Simulation summary

Fe2 Y1 (space group P6_3/mmc, no. 194), ε_biax = +2.25% in the (0001) plane by LAK → magnetic moment 1.18 Bohr magnetons per atom; vs experimental value: unstrained Fe2 Y1 (phase not stated): saturation moment per atom 1 μB (crystalline compound, not amorphous)
Cs1 F12 Fe4 Li3 (space group Pm, no. 6) by PBE+U → magnetic moment 0.00 Bohr magnetons per atom